Calculated properties

* amorphous indium gallium zinc oxide with an atomic ratio of In:Ga:Zn = 2:3:1, In atom (bonded to 4 O at 2.01 to 2.12 Å), defect-free, quenched sample 6: HSE06 on r2SCAN geometries (remark: such values missed their lab check, which had only other elements; a learned potential made the glass) ¹¹⁵In quadrupolar coupling constant C_Q 217 MHz
* W (Im-3m), randomly placed V atoms on W sites, 6.0 per 100 lattice sites: LDA on PBEsol geometries DOS at E_F 0.43 states/(eV atom)
* bare Ru(0001) surface, intact adsorbed Ta(NtBu)(NEt2)3, coverage 0.63 per nm²: r2SCAN on r2SCAN+rVV10 geometries surface work function in the presence of the adsorbate 3.32 eV
* amorphous In-Ga-Zn oxide (In:Ga:Zn = 1:4:1), O atom (bonded to 3 Ga; 3.02 Å from the defect) at an O vacancy holding one H (charge -1; as H on metal; the missing O was bonded to 3 Ga; nearest metals Ga at 1.5 Å, Ga at 2.1 Å, Ga at 2.4 Å, Ga at 3.7 Å and Ga at 3.8 Å): r²SCAN (remark: such values missed their lab check; a learned potential made the glass; metals trap two of the electrons, and in HSE06 such forms are almost never as stable as charge +1) C_Q(¹⁷O) 5.97 MHz, electric-field-gradient (EFG) asymmetry η 0.56
* PH* scission into H* + P* over mixed Mo/Si-terminated MoSi2(110) in its tetragonal structure: harmonic transition-state theory on r2SCAN+rVV10//rev-vdW-DF2 (remark: the same calculation in rev-vdW-DF2 missed its lab check on barriers; the saddle is mainly another motion than the bond's breaking) log10 k_f(200 °C) in s⁻¹ 10.8, log10 k_f(300 °C) in s⁻¹ 11.2, log10 k_f(400 °C) in s⁻¹ 11.5, log10(k_rev/s⁻¹) at 300 °C, per site at unit coverages 4.7
* hydrogen interstitial close to the amorphous HfO2/amorphous In2O3 interface, 0.6 Å into the amorphous In2O3 from interface 1, bonded to 1 O at charge +1, bonded to 2 Hf + 1 In at charge -1: HSE06 (remark: one site in one model; one charge is only metastable; its depth differs with its charge; this method missed its lab check) (+1/0) charge transition level above the VBM of amorphous In2O3 5.48 eV, conduction band minimum of amorphous In2O3 minus the (+1/0) charge transition level -3.44 eV, (+1/0) charge transition level above the VBM of amorphous HfO2 5.77 eV, conduction band minimum of amorphous HfO2 minus the (+1/0) charge transition level -0.21 eV, (+1/-1) charge transition level above the VBM of amorphous In2O3 3.27 eV, conduction band minimum of amorphous In2O3 minus the (+1/-1) charge transition level -1.23 eV
* 5-layer stack of MoS2 in AbA BcB AbA BcB CaC stacking, sites lettered from the bottom, anions in capitals: optB86b-vdW (remark: not checked against measurements; this method probably binds layers somewhat too strongly) layer-layer binding energy per vdW interface 25.23 meV Å⁻²
* amorphous indium gallium zinc oxide with an atomic ratio of In:Ga:Zn = 1:2:1, O atom (bonded to 3 Ga; 3.01 Å from the defect) at an O vacancy (charge 0; the missing O was bonded to 1 In, 1 Ga and 1 Zn; nearest metals In at 1.3 Å, Ga at 1.7 Å, Zn at 3.2 Å, In at 3.4 Å and Zn at 3.5 Å): r²SCAN (remark: such values missed their lab check; a learned potential made the glass; includes a lasting rearrangement of the glass) C_Q(¹⁷O) 6.38 MHz, electric-field-gradient (EFG) asymmetry η 0.22